DFT results

[Si(OH)3(H2O)2]+ in aqueous media, trigonal bipyramid, spin singlet | B3LYP-D4/C-PCM with no outer waters | bond length from Si to hydroxide 1.637 Å | shortest bond length from Si to water 1.889 Å | longest bond length from Si to water 1.928 Å